DFT results

t-ZrO₂, Pd replacing Zr / r²SCAN / dNN(Pd–O) at q = +6 1.89 Å / off-centre displacement of the Pd atom at charge +6 0.76 Å / dNN(Pd–O) at q = +3 1.94 Å / off-centre displacement of the Pd atom at charge +3 0.28 Å / dNN(Pd–O) at q = +2 1.93 Å / off-centre displacement of the Pd atom at charge +2 0.27 Å
bare TiN(100), reaction Ru(EtCp)(dmpd) → Ru(EtCp)* + dmpd* (Ru(EtCp)(dmpd) = (2,4-dimethylpentadienyl)(ethylcyclopentadienyl)ruthenium) at a full inhibitor layer of aniline (bound by aniline → C6H6N* + ½ H2; 4.5 per nm²), less one molecule per cell,, 1.78 nm² cell / optB88-vdW//r2SCAN+rVV10 (remark: not checked against measurements; a structure isn't fully relaxed; from a constrained structure, not a true saddle; its electronic state is in doubt; the inhibitors move aside, over an unknown barrier) / activation energy from the adsorbed state 4.23 eV
(CH₃)₂NNH₂(ads) on β-Mo₂N(001) (Mo/N-term.) / rev-vdW-DF2 / shortest interfacial N–Mo bond, adsorbate N to surface Mo 2.29 Å / r(C–N) within the adsorbate 1.48 Å / intra-adsorbate N–N bond length 1.50 Å
fcc Ir in Fm3̄m, Ti–vacancy pair, in the lowest-energy configuration along its migration path / GGA-PBEsol (remark: a rival form or path lies close; this method missed its lab check) / lowest eigenvalue of the elastic dipole tensor (positive for lattice expansion) -13.2 eV / intermediate principal elastic dipole component (sign convention: positive = expansive) -11.0 eV / P1 (elastic dipole principal values ordered P1 ≥ P2 ≥ P3, positive for dilatation of the crystal) -10.1 eV
amorphous SiBCN with 8% H (modelled as Si28B24N54C8H10), reaction B-N + NH3 → B-NH2 + H-N of one molecule with one B-N bond, mean over 3 typical bonds / r2SCAN+rVV10 (remark: barely checked against measurements; the glass is a bond-switching model; this glass's gap and easiest reactions may be those of defects; probably about 0.2 eV too low, to judge by coupled cluster on molecules; at some sites the attacked bond doesn't fully break; at some sites it includes the molecule's move from another atom, where it may react more easily) / ETS − E(lowest state of the molecule beside the bond) 2.30 eV
gas-phase ion-pair formation e⁻ + W(NtBu)(NMe2) → W(NMe2)⁻ + NtBu⁺ (rearranged) + e⁻ / r2SCAN-D4//ωB97X-D3(BJ) (remark: not checked against measurements; a ground state's spin is unsure) / thermochemical threshold Eth(0 K) 10.93 eV
freestanding (001)-oriented film of θ-phase Al₂O₃ (C2/m, 5 cation layers thick), indexing cell: 11.8 × 2.9 × 5.6 Å, adsorbates: none / r2SCAN+rVV10 (remark: not checked against measurements) / surface stress σs parallel to the 2.90 Å side of the cell (+ tensile, − compressive) -2.65 N/m / surface stress perpendicular to the 2.90 Å cell edge (tensile positive) 5.58 N/m / abs. shear surface stress (along the 2.90 Å cell axis) 0.00 N/m
bare Mo(110), Cl atom (in BCl2; bonded to B, and to Mo of the surface) of the adsorbed product of the step BCl3 → BCl2* + Cl*, coverage 0.89 per nm² / r2SCAN on r2SCAN+rVV10 geometries (remark: the product may have lower forms) / ground-state Bader charge of Cl -0.70 e / Q_Bader of Cl (final state, incl. core-hole charge) -0.10 e / adsorbate Bader electron gain in the core-hole state (overstates charge transfer) 0.70
gaseous isopropoxodimethylaluminium dimer ([AlMe2(OiPr)]2), C atom (bonded to H, O and 2 C; one of 2 alike), single molecule in vacuum / RPBE ΔSCF on r2SCAN+rVV10 geometries (remark: its lab check passed, but lacked some of these elements) / C 1s BE (vs. E_vac, one-point calibration to experiment) 292.30 eV / carbon 1s core-electron binding energy shift (ΔCEBE) from C bonded to 4 H in gaseous CH₄ 1.46 eV
W (110), bare, reaction Ru(EtCp)2 → C14H17Ru* + H* (by C-H scission; Ru(EtCp)2 = bis(ethylcyclopentadienyl)ruthenium) at a full inhibitor layer of butanal (bound by butanal → C4H7O* + ½ H2; 4.0 per nm²), less one molecule per cell,, 1.48 nm² periodic slab, gas held at 10 Pa / transition-state theory on rev-vdW-DF2//r2SCAN+rVV10 (remark: not checked against measurements; assumes that the H is carried off; with estimated vibrations) / log10 of the site-normalised net rate (s⁻¹) at 150 °C, parallel reactions not considered 1.9 / log10 of the site-normalised net rate (s⁻¹) at 250 °C, parallel reactions not considered 1.2 / log10 of the site-normalised net rate (s⁻¹) at 350 °C, parallel reactions not considered 0.8
interstitial hydrogen near the interface between Si₄O₅N₂ and Si(001), interface 1, 0.1 Å deep in Si, 1 bonded N neighbours when charged +1, 1 bonded Si when charged -1 / HISS (remark: one site in one model; the same calculation in HSE06 missed its lab check) / Et − Ev (+1/-1), Si 1.34 eV
gaseous GeHI2, name: diiodogermyl radical / r2SCAN-D4//ωB97X-D3(BJ) (remark: not checked against measurements) / ionisation energy (vertical) 8.30 eV / adiabatic ionization potential 7.67 eV / EA_ad 3.10 eV
LuPdIn intermetallic in P6̄2m, grain-boundary-free, perfectly rough surfaces (p = 0), orientationally averaged / r2SCAN + a Boltzmann size-effect model (remark: not checked against measurements; its bulk resistivity comes from a calculation that missed its lab check; the phonons aren't converged) / 295 K resistivity of a 5 nm-thick film 67.5 uOhm cm / 295 K resistivity of a 10 nm-thick film 56.4 uOhm cm / 295 K resistivity of a 20 nm-thick film 50.8 uOhm cm / 295 K resistivity of a 50 nm-thick film 47.7 uOhm cm
(111)-oriented polar orthorhombic Hf₀.₅Zr₀.₅O₂ (space group Pca2_1) between short-circuited (0001)-oriented ruthenium electrodes, 6 cation planes thick, ordered alloy, hcp Ru strained to fit the film, abrupt single-domain model, polarization counted from cubic fluorite, with 1 O removed for each outermost cation at its top interface, polarized toward the top interface / LDA on r2SCAN+rVV10 geometries (remark: not checked against measurements; includes any change in the interface's reconstruction) / formation energy of the O-deficient interface from the stoichiometric one, referenced to O₂ at 0 K without correction 4.51 eV per O removed
Os in P6₃/mmc, freestanding 1.1 nm thick membrane with (112̄0) surface orientation, made, 8-monolayer film, J ∥ [0001], 300 K / r²SCAN (remark: not checked against measurements; the relaxation wasn't fully converged; magnetic here, unlike the bulk, perhaps spuriously; functionals differ widely on its moments) / ballistic conductance normalised to width 14.3 G₀/nm / area-normalized ballistic conductance 1.01 ×10¹⁵ S/m² / per-area ballistic conductance ratio (G/A)/(G/A)_bulk 0.701 / conductivity relative to bulk at the same constant relaxation time 0.354 / relative contribution of the majority spin channel to the total ballistic conductance 52 %
amorphous In-Ga-Zn-O (In:Ga:Zn = 5:1:3), O atom (bonded to 2 In, 1 Ga and 1 Zn; 3.95 Å from the defect) at interstitial H (charge -1; as H on metal; nearest metals In at 1.9 Å, In at 1.9 Å, In at 2.5 Å, In at 2.8 Å and Zn at 3.3 Å) / r²SCAN (remark: not checked against measurements; a learned potential made the glass; usually not the lowest form at this charge; without the cell's charged background, about 0.2 eV higher per unit of positive charge; with the core hole its sign may differ) / O 1s binding energy shift in the initial-state approximation, relative to the O mean in the pristine film 0.07 eV / initial-state chemical shift of the O 1s XPS binding energy from the same atom's defect-free value -0.01 eV